{"compound": "the gas-phase ligand exchange PtF6 + SiCl4 → PtClF5 + SiCl3F", "method": "PW6B95-D3(BJ)//ωB97X-D3(BJ)", "remark": "not checked against measurements; DFT didn't confirm the whole path; strong spin-orbit coupling is left out", "H(TS) − H(separated reactants) at 298 K for triplet step 2 of 2 [kJ/mol]": -48.5}
{"compound": "the gas-phase reaction Ru(C2H5)Cp(CO)2 + SiH3OH → Ru(OSiH3)Cp(CO)2 + C2H6", "system": "second reactant: a molecular model of a lone silanol, in its smallest model; surface modeled: silica", "method": "PBE0-D3(BJ)//ωB97X-D3(BJ)", "remark": "not checked against measurements", "singlet TS enthalpy at 298 K with respect to the isolated reactants (step 2 of 2) [kJ/mol]": 72.1}
{"compound": "the gas-phase ligand exchange Ni(Me-amd)2 + SiH2Cl2 → Ni(Me-amd)Cl + SiH2ClN(C(CH3)(NCH3))(CH3)", "system": "Me-amd: N,N'-dimethylacetamidinate", "method": "PBE0-D3(BJ)//ωB97X-D3(BJ)", "remark": "not checked against measurements", "H(TS) − H(separated reactants) at 298 K for triplet step 2 of 2 [kJ/mol]": -21.1}
{"compound": "gas-phase ligand exchange Sc(Me-amd)Cp2 + SiH3N(CH3)2 → Sc(N(CH3)2)Cp2 + SiH3N(C(CH3)(NCH3))(CH3)", "system": "Me-amd: N,N'-dimethylacetamidinate", "method": "ωB97M-V//ωB97X-D3(BJ)", "remark": "not checked against measurements", "singlet TS enthalpy at 298 K with respect to the isolated reactants (step 2 of 2) [kJ/mol]": 59.0}
{"compound": "oxidative addition reaction NiCl2 + SiHCl3 → NiH(SiCl3)Cl2 in the gas phase", "method": "PW6B95-D3(BJ)//ωB97X-D3(BJ)", "remark": "the same calculation in ωB97M-V missed its lab check on activation energies; the saddle lies below the product; part of the path wasn't followed, so the barrier may be higher; a far lower saddle may exist", "ΔH‡(298 K) for the triplet path, referenced to separated reactants [kJ/mol]": 212.3}
{"compound": "the gas-phase silylation Ir(hfac)(CO)2 + SiH4 → Ir(SiH3)(CO)2 + Hhfac", "system": "Hhfac: hexafluoroacetylacetone (enol), hfac: hexafluoroacetylacetonate", "method": "PW6B95-D3(BJ)//ωB97X-D3(BJ)", "remark": "not checked against measurements", "singlet TS enthalpy at 298 K with respect to the isolated reactants (step 1 of 2) [kJ/mol]": 54.4}
{"compound": "gas-phase protolysis Pt(CH3)2(cod) + PH3 → Pt(CH3)(PH2)(cod) + CH4", "system": "cod: 1,5-cyclooctadiene", "method": "r2SCAN-D4//ωB97X-D3(BJ)", "remark": "the same calculation in ωB97M-V missed its lab check on activation energies", "singlet TS enthalpy at 298 K with respect to the isolated reactants (step 1 of 2) [kJ/mol]": 77.9}
{"compound": "the gas-phase reaction RuCp2 + Si(NH2)(OSiH3)3 → Ru(NH2)Cp + Si(OSiH3)3(cyclo[CHCHCHCHCH])", "system": "second reactant: a molecular model of an amino group on oxide; surface modeled: silicon oxynitride", "method": "ωB97M-V//ωB97X-D3(BJ)", "remark": "not checked against measurements; another of the model's groups binds in the highest saddle, which may lie too low", "singlet TS enthalpy at 298 K with respect to the isolated reactants (step 1 of 2) [kJ/mol]": 218.8}
{"compound": "gas-phase reaction Si(OCH3)3(CH2CH2CH3) + Si(OH)(OSiH3)3 → Si(OH)(OCH3)2(CH2CH2CH3) + Si(OCH3)(OSiH3)3", "system": "second reactant: a molecular model of a lone silanol; surface modeled: silica", "method": "PW6B95-D3(BJ)//ωB97X-D3(BJ)", "remark": "not checked against measurements; one step's saddle wasn't found in DFT", "singlet TS enthalpy at 298 K with respect to the isolated reactants (step 1 of 2) [kJ/mol]": 42.7}
{"compound": "the gas-phase ligand exchange HfF4 + SnCl4 → HfClF3 + SnCl3F", "method": "CCSD(T)//ωB97X-D3(BJ)", "remark": "not checked against measurements; its basis overbinds saddles with such heavy atoms, so the barrier is probably too low", "singlet TS enthalpy at 298 K with respect to the isolated reactants (step 1 of 2) [kJ/mol]": -12.2}